Simulation summary

Ra3MnSn2O9 [P-3m1] | r²SCAN+U | d_NN(Mn–O): 1.98 Å | d_NN(Sn–O): 2.08 Å | d_NN(Ra–O): 2.89 Å
barium europium vanadium oxide Ba2EuV2O8 [R-3m] | DFT (r2SCAN) | d_NN(V–O): 1.69 Å | d_NN(Ba–O): 2.51 Å | d_NN(Eu–O): 2.63 Å
Na2MgSn2S6 [C2/m] | DFT (r2SCAN) | d_NN(Sn–S): 2.55 Å | d_NN(Mg–S): 2.60 Å | d_NN(Na–S): 2.86 Å
strontium nickel platinum oxide Sr2NiPtO6 [P21/c] | r²SCAN+U | d_NN(Pt–O): 1.95 Å | d_NN(Ni–O): 2.04 Å | d_NN(Sr–O): 2.51 Å
RbCoTeO6 [P312] | r²SCAN+U | d_NN(Co–O): 1.86 Å | d_NN(Te–O): 1.93 Å | d_NN(Rb–O): 2.88 Å
hexagonal La(OH)3 [P63/m] | DFT (r2SCAN) | d_NN(O–H): 0.96 Å | d_NN(La–O): 2.55 Å
TlI2Br6 [C2/c] | r²SCAN+rVV10 | d_NN(I–Br): 2.57 Å | d_NN(Tl–Br): 2.65 Å
dysprosium iron germanide DyFeGe2 [P21/m] | DFT (r2SCAN) | d_NN(Fe–Ge): 2.30 Å | d_NN(Dy–Ge): 3.05 Å
SrTe2F11 [Ibam] | DFT (r2SCAN) | d_NN(Te–F): 1.87 Å | d_NN(Sr–F): 2.49 Å
Fr3SiTe3 [C2/m] | r²SCAN+rVV10 | d_NN(Si–Si): 2.45 Å | d_NN(Si–Te): 2.53 Å | d_NN(Fr–Te): 3.75 Å
C12H42Cl14N6Pb [P-1] | r²SCAN+rVV10 | d_NN(N–H): 1.02 Å | d_NN(H–C): 1.09 Å | d_NN(C–Cl): 1.80 Å | d_NN(H–Cl): 2.08 Å | d_NN(Pb–Cl): 2.85 Å
Rb2ClF6 [I4/mmm] | DFT (r2SCAN) | d_NN(Cl–F): 1.79 Å | d_NN(Rb–F): 2.87 Å
MoSn2 intermetallic [I4/mcm] | DFT (r2SCAN) | d_NN(Mo–Mo): 2.71 Å | d_NN(Mo–Sn): 2.90 Å
ZnRbSbCl6 [P312] | r²SCAN+rVV10 | d_NN(Zn–Cl): 2.47 Å | d_NN(Sb–Cl): 2.66 Å | d_NN(Rb–Cl): 3.23 Å
TiMoAl2 intermetallic [P4/mmm] | DFT (r2SCAN) | d_NN(Al–Al): 2.71 Å | d_NN(Ti–Mo): 2.71 Å
gratonite (Pb9As4S15) | r²SCAN+rVV10 | d_NN(As–S): 2.25 Å | d_NN(Pb–S): 2.79 Å
gold indium germanide Au4In2Ge [P-1] | DFT (r2SCAN) | d_NN(Au–Ge): 2.51 Å | d_NN(Au–In): 2.73 Å
C7H5CuN6S [P21/c] | r²SCAN+rVV10 | d_NN(Cu–N): 1.90 Å
CaGe2F6 [C2/c] | DFT (r2SCAN) | d_NN(Ge–F): 1.85 Å | d_NN(Ca–F): 2.25 Å
zirconium copper silicide Zr3Cu4Si4 [Immm] | DFT (r2SCAN) | d_NN(Cu–Si): 2.34 Å | d_NN(Zr–Si): 2.78 Å
bismuth indium telluride BiIn3Te4 [I4/mmm] | r²SCAN+rVV10 | d_NN(In–Te): 3.12 Å | d_NN(Bi–Te): 3.13 Å
cesium potassium magnesium hydride Cs2KMg2H7 [I4/mmm] | DFT (r2SCAN) | d_NN(Mg–H): 1.94 Å | d_NN(K–H): 2.85 Å | d_NN(Cs–H): 2.96 Å
NdCd intermetallic [Pm-3m] | DFT (r2SCAN) | d_NN(Nd–Cd): 3.33 Å
C5H4N2O4Zn [P21/c] | r²SCAN+rVV10 | d_NN(N–H): 1.03 Å | d_NN(C–H): 1.08 Å | d_NN(C–O): 1.25 Å | d_NN(C–N): 1.33 Å | d_NN(Zn–N): 2.01 Å